Simulation summary

formula & case & method & remark & result \\
\hline
bond cleavage in SiI3OCH3* to yield CH3O* and SiI3* on the Si-terminated HfSi(210) slab (bulk cell with b < c < a) & - & r2SCAN+rVV10//rev-vdW-DF2 & the same calculation in rev-vdW-DF2 missed its lab check; an adsorbate has partly split; the path may rise further; it probably has a faster way to split; only an estimate, as no saddle converged & activation barrier from the adsorbed reactant 0.19 eV \\
the reaction CH* → C* + H* on Co/Si-terminated CoSi(100) precovered with 15.4 Si per nm² & 1.17 nm² cell & rev-vdW-DF2 & this method missed its lab check on clean surfaces' barriers & activation barrier from the adsorbed reactant 2.10 eV; energy of the transition state less that on the clean surface, both relative to the gas -0.61 eV \\
the reaction N2O* → NO* + N* on Ru(0001) precovered with 2.9 tmm per nm² & 1.02 nm² cell, tmm: trimethylenemethane & r2SCAN+rVV10//rev-vdW-DF2 & the same calculation in rev-vdW-DF2 missed its lab check on clean surfaces' barriers & activation barrier from the adsorbed reactant 0.24 eV; reverse activation barrier from the separately adsorbed products 2.34 eV; energy of the transition state relative to the gas-phase reactant -1.07 eV; energy of the transition state less that on the clean surface, both relative to the gas 0.30 eV \\
SiH3CH3* → SiH2CH3* + H* step on Si-terminated Mo3Si(110) at a CO precoverage of 3.0 nm⁻² & slab area 1.35 × 10⁻¹⁴ cm² per cell & r2SCAN+rVV10//rev-vdW-DF2 & the same calculation in rev-vdW-DF2 missed its lab check on clean surfaces' barriers & activation barrier from the adsorbed reactant 0.12 eV; reverse activation barrier from the separately adsorbed products 0.27 eV; energy of the transition state relative to the gas-phase reactant -1.39 eV; energy of the transition state less that on the clean surface, both relative to the gas -0.11 eV \\
HF* + * → F* + H* on Ir(100), with * a surface site & - & rev-vdW-DF2 & this method missed its lab check & activation barrier from the adsorbed reactant 0.44 eV; energy of the transition state relative to the gas-phase reactant 0.25 eV \\
the reaction CH3CH2OH* → CH2CH2OH* + H* on Rh(111) precovered with 1.3 hfac per nm² & 1.57 nm² cell, hfac: hexafluoroacetylacetonate & r2SCAN+rVV10//rev-vdW-DF2 & the same calculation in rev-vdW-DF2 missed its lab check on clean surfaces' barriers; the slab's lower magnetic state isn't used & activation barrier from the adsorbed reactant 0.65 eV; reverse activation barrier from the separately adsorbed products 0.64 eV \\
reaction Ni(tmeda)Cl2* → Ni(tmeda)Cl* + Cl* on Ni/Si-terminated NiSi(111) precovered with 2.6 N(CH3)2 per nm² & 1.54 nm² cell, tmeda: tetramethylethylenediamine & r2SCAN+rVV10//rev-vdW-DF2 & the same calculation in rev-vdW-DF2 missed its lab check on clean surfaces' barriers; an adsorbed state may be short-lived; the barrier may be too high, as the path starts above the reactants' lowest state; may be bound too weakly, as this method favours another spin & activation barrier from the adsorbed reactant 0.26 eV \\
reaction Ru(tmm)(CO)3* → Ru(tmm)(CO)2* + CO* on Al-terminated RuAl(100) precovered with 5.0 C2H5 per nm² & 1.61 nm² cell, tmm: trimethylenemethane & r2SCAN+rVV10//rev-vdW-DF2 & the same calculation in rev-vdW-DF2 missed its lab check on clean surfaces' barriers; DFT didn't follow the whole path & activation barrier from the adsorbed reactant 2.04 eV; energy of the transition state relative to the gas-phase reactant 1.63 eV \\
reaction Mo(CH2CHCH2)Cp(CO)2* → Mo(CH2CCH2)Cp(CO)2* + H* on Mo(321) precovered with 10.8 O per nm² & slab area 1.67 × 10⁻¹⁴ cm² per cell & RPBE//rev-vdW-DF2 & an adsorbed state may be short-lived; it may split as it lands; the reactant is unbound in this method, so this means little & activation barrier from the adsorbed reactant 1.80 eV \\
AlCl3* → AlCl2* + Cl*, Al/Cu-terminated η2-CuAl(001), axes b < c < a & - & optB88-vdW//rev-vdW-DF2 & the same calculation in rev-vdW-DF2 missed its lab check & activation barrier from the adsorbed reactant 0.55 eV; energy of the transition state relative to the gas-phase reactant -1.73 eV \\
Si2Cl6 decomposition (Si2Cl6* → 2 SiCl3*) on Si-terminated (111) C54-TiSi2 predosed with 3.7 N(CH3)2 per nm² & slab area 1.36 × 10⁻¹⁴ cm² per cell & rev-vdW-DF2 & this method missed its lab check on clean surfaces' barriers; only an estimate, as no saddle converged & activation barrier from the adsorbed reactant 1.93 eV; energy of the transition state relative to the gas-phase reactant 1.45 eV \\
SiH2Cl2* dissociation into SiH2Cl* and Cl* on the Si-terminated (112) surface of tetragonal WSi2 with 6.4 preadsorbed Br atoms per nm² & slab area 1.24 × 10⁻¹⁴ cm² per cell & r2SCAN+rVV10//rev-vdW-DF2 & the same calculation in rev-vdW-DF2 missed its lab check on clean surfaces' barriers; the surface itself rearranges; an adsorbed state may be short-lived; the layer has a lower arrangement that the search missed & activation barrier from the adsorbed reactant 2.03 eV \\
BH3* → BH2* + H* on Pt(111) & - & RPBE//rev-vdW-DF2 & the saddle is mainly another motion than the bond's breaking; further bonds break past the saddle & activation barrier from the adsorbed reactant 0.00 eV; energy of the transition state relative to the gas-phase reactant -1.69 eV \\
reaction Sc(acac)3* → Sc(acac)2* + acac* on Al/Sc-terminated Al3Sc(111) precovered with 1.5 acac per nm² & 2.03 nm² cell, acac: acetylacetonate & r2SCAN+rVV10//rev-vdW-DF2 & the same calculation in rev-vdW-DF2 missed its lab check on clean surfaces' barriers; the saddle has no imaginary mode on a rigid slab; DFT didn't follow the whole path & activation barrier from the adsorbed reactant 1.32 eV; energy of the transition state relative to the gas-phase reactant -1.18 eV; energy of the transition state less that on the clean surface, both relative to the gas 1.21 eV \\
reaction Ti(CH3CH(CH3)O)2* → Ti(CH3CH(CH3)O)(CH3C(CH3)O)* + H* on Si/Ti-terminated Ti5Si3(0001) & - & optB88-vdW//rev-vdW-DF2 & the same calculation in rev-vdW-DF2 missed its lab check; the program warned about an electronic state & activation barrier from the adsorbed reactant 0.39 eV \\
H loss from adsorbed Mo(NH)(PF3) to give MoN(PF3)* and H* on β-Mo2N(001) with Mo/N termination & - & RPBE//rev-vdW-DF2 & - & activation barrier from the adsorbed reactant 1.44 eV \\